Simulation summary

crystal  system  theory  remark  log10 of the site-normalised net rate (s⁻¹) at 250 °C, parallel reactions not considered  log10 of the site-normalised net rate (s⁻¹) at 400 °C, parallel reactions not considered  log10 of the site-normalised net rate (s⁻¹) at 550 °C, parallel reactions not considered
bare TiN(100) surface  reaction [C7H5O2]* + MoCl5 → Cl* + [C7H5O2]MoCl4* at a full inhibitor layer of benzoic acid (bound by PhCOOH → C7H5O2* + ½ H2; 5.6 per nm²), 1.78 nm² slab cell, gas phase at 10 Pa  transition-state theory on rev-vdW-DF2//r2SCAN+rVV10  not checked against measurements; each molecule is taken to wait as the bound ion; from a constrained structure, not a true saddle; its electronic state is in doubt; the adsorbed precursor is ionized, so this holds only at about one per cell; the final products' energy is unknown; with estimated vibrations  -82.5  -63.2  -52.0